First-principles data

Within HISS+SOC, GaBi3O6(001) [P2_1/c, no. 14] (4.1 Å thin film) (remark: doubtful: the cell's symmetry or starting geometry may have kept it from a lower structure) is found to have an ionization potential of 5.75 eV. Within r²SCAN, a (010)-oriented surface of Ir2S3 (iridium(III) sulfide) [Pbcn, no. 60] (9.0 Å thin film) is found to have an ionization potential of 5.43 eV. Within BLYP, CaP4(010) [P2_1/c, no. 14] (10.3 Å thin film) is found to have an ionization potential of 4.26 eV. Within PBEsol, La2OSe2(100) [Cmc2_1, no. 36] (6.2 Å thin film) is found to have an ionization potential of 4.39 eV. Within r2SCAN+SOC, AlGaSc2N4(010) [C2/m, no. 12] (4.6 Å thin film) is found to have an ionization potential of 3.96 eV. Within r2SCAN-L, the (001) surface of CdGa2SnO6 [C2/c] (11.1 Å film) is found to have an ionization potential of 6.07 eV. An atomically thin sheet of Mo2SSeTe2 [Cm, no. 8] (4 layers thick) was studied in rVV10 (remark: doubtful), where its ionization potential equals 5.13 eV. Within r²SCAN, the (100) surface of Cd4SnSe5 [I4/mmm] (8.0 Å film) is found to have an ionization potential of 5.42 eV. Within PBE0@PBE, a film with its surfaces parallel to the (001) planes of ZrO2 (zirconia) (ca. 8 Å thick) is found to have an ionization potential of 8.75 eV. Within HSE06, ZnHg2SeTe2(010) [Cm, no. 8] (4.4 Å thin film) is found to have an ionization potential of 5.74 eV. Y2CaAs2(100) [P4/mbm, no. 127] (7.8 Å thin film) was studied in r²SCAN, where its ionization potential equals 3.40 eV. Within HSE06, GeSi6C(11-20) [R3m, no. 160] (9.2 Å thin film) is found to have an ionization potential of 5.17 eV. The (11-20) surface of KGeVCl6 [P312] (9.8 Å film) was studied in r2SCAN+rVV10, where its ionization potential equals 6.02 eV. Zn3Hg2S4Se(100) [I-4m2, no. 119] (5.9 Å thin film) was studied in PBEsol, where its ionization potential equals 5.58 eV. Within MS0, a (10-11)-oriented surface of KNbO3 (potassium niobate) [R-3, no. 148] (9.1 Å thin film) is found to have an ionization potential of 6.03 eV. Within HSE06, Zn4CdMgO6(100) [C2/m, no. 12] (6.5 Å thin film) is found to have an ionization potential of 6.13 eV. Within PBEsol, In3P2As(010) [Cc, no. 9] (6.3 Å thin film) is found to have an ionization potential of 5.12 eV. Within PBEsol+U, 2H-copper aluminum oxide(10-10) (9.9 Å thin film) is found to have an ionization potential of 5.20 eV. Bi4S5Se(010) [C2/m, no. 12] (6.1 Å thin film) was studied in HSE06, where its ionization potential equals 5.68 eV. Within MVS, an atomically thin sheet of HgTeSe2 [C2/m, no. 12] (5 layers thick) is found to have an ionization potential of 5.38 eV. Within HSE06+D3(BJ), an atomically thin sheet of CaPS3 [C2/m, no. 12] (2 layers thick) is found to have an ionization potential of 7.59 eV. Within PBEsol, CdCu2SiS2Se2(110) [Fmm2, no. 42] (11.1 Å thin film) is found to have an ionization potential of 5.49 eV. An atomically thin sheet of Sn2CaO3 [Pnma, no. 62] (2 layers thick) was studied in r2SCAN+D3(BJ), where its ionization potential equals 5.05 eV. Within rVV10, an atomically thin sheet of GaHgTeI [P3m1, no. 156] (1-layer) (remark: doubtful) is found to have an ionization potential of 5.56 eV. GaSiO3(11-20) [P-31m, no. 162] (7.0 Å thin film) was studied in TASK, where its ionization potential equals 7.62 eV. An atomically thin sheet of SbTeBr [P3m1, no. 156] (1-layer) was studied in r2SCAN+D3(BJ) (remark: doubtful), where its ionization potential equals 6.47 eV. The (100) surface of InGaAl3P5 [Imm2] (7.8 Å film) was studied in PBEsol, where its ionization potential equals 5.50 eV. MgSe2(010) [C2/m, no. 12] (8.9 Å thin film) was studied in r²SCAN, where its ionization potential equals 5.42 eV. Within HISS, GaMnInF6(11-20) [P312, no. 149] (8.1 Å thin film) is found to have an ionization potential of 7.38 eV. Within HSE06, a film with its surfaces parallel to the (100) planes of AlBiO3 (roughly 8 angstroms thick, using the ordered phase's crystallographic axes, outermost bismuth atoms replaced by yttrium) is found to have an ionization potential of 6.65 eV. A sheet of CoSBr [C2/m] (1 layer) was studied in r2SCAN+rVV10, where its ionization potential equals 6.01 eV. A (001)-oriented surface of Sr2SiO4 (strontium orthosilicate) [Fddd, no. 70] (12.9 Å thin film) was studied in r²SCAN, where its ionization potential equals 6.02 eV.